[PBEsol] FeGaGe [Fddd]: computed E_gap = 0.00 eV
[HISS] YPd2Ga [Pnma]: computed E_gap = 0.00 eV
[HISS] (001) ordered CoSn₀.₅Ge₀.₅ surface [P2₁/c], 10.7 Å thick film: computed E_gap = 0.00 eV
[vdW-DF-C09] BaYSb [I4/mmm]: computed E_gap = 0.00 eV
[PBEsol] (10-10) ScPd₆Sn₂ surface [P-62m], 6.5 Å thick film: computed E_gap = 0.00 eV
[HSEsol] (100) La₄Ag₂O surface [I4/mmm], 12.4 Å thick film: computed E_gap = 0.00 eV
[HSE06] (010) Pb₃S₂Se surface [C2/c], 19.0 Å thick film: computed E_gap = 0.66 eV
[HSE06] (001) Y₄ScAs₅ surface [I4/m], 8.5 Å thick film: computed E_gap = 0.00 eV
[LDA] Ta9Nb2 [C2/m]: computed E_gap = 0.00 eV
[HSE06] SrTiF₆ [Fm-3m]: computed E_gap = 7.22 eV
[HSE06] Sc4Sn2N [I4/mmm]: computed E_gap = 0.00 eV
[WC] (100) RbSrCl₂Br surface [P4/mbm], 7.6 Å thick film: computed E_gap = 4.44 eV
[PBEsol] NbMo₂Rh [Ama2]: computed E_gap = 0.00 eV
[HSE12s] Ti₄NbGe₃ [I4/mcm]: computed E_gap = 0.00 eV
[HSE06] (100) GaAl₂P₂Sb surface [I-4m2], 10.0 Å thick film: computed E_gap = 1.00 eV
[HSEsol+SOC] CaIrZn2 [Cmcm]: computed E_gap = 0.00 eV
[r²SCAN0] Cd₂Sn₂P₃As [C2]: computed E_gap = 1.73 eV
[HSE06] Cu₂ZnGa₂Se₅ [Cm]: computed E_gap = 0.99 eV
[optB88-vdW] (110) Pt₂Au surface [I4/mmm], 9.9 Å thick film: computed E_gap = 0.00 eV
[HSE06] (010) ScHf₅C₆ surface [C2/m], 14.7 Å thick film: computed E_gap = 0.00 eV
[HSE06] K₂NaScF₆, (100) slab, ≈12 Å thick, F → Br substitution at the outermost F sites: computed E_gap = 5.20 eV
[WC] SnPb5S3Te2Se [Cm]: computed E_gap = 0.49 eV
[PBEsol] (001) Lu₂Te₃ surface [Fddd], 12.6 Å thick film: computed E_gap = 0.89 eV
[vdW-DF3-opt2] (100) InAlBP₃ surface [Pmn2₁], 11.1 Å thick film: computed E_gap = 1.03 eV
[HSEsol] V4MoPt5 [P4/mmm], (110) surface, 7.6 Å film: computed E_gap = 0.00 eV
[LDA] Pd₂Ni, (001) slab, thickness ≈ 12 Å, indexed as {110} in the underlying cubic cell: computed E_gap = 0.00 eV
[HSE06] Nb3MoRu [Cmcm], (010) surface, 16.1 Å film: computed E_gap = 0.00 eV
[HSE06] ZrNiGe [P4/nmm]: computed E_gap = 0.00 eV
[SG4] FrLuS₂, (11-20) slab, around 8 Å in thickness, indices relative to the ordered structure's axes: computed E_gap = 2.31 eV
[HSE06] (100) Sr₂CuFeO₃S surface [P4/nmm], 9.6 Å thick film (remark: doubtful: a reported test of magnetic order or of stability may not show what is said of it): computed E_gap = 1.04 eV
[WC] (001) θ-CuGa₂ surface, 5.8 Å thick film: computed E_gap = 0.00 eV
[HSE06] (100) MgScHf surface [P4/nmm], 7.9 Å thick film: computed E_gap = 0.00 eV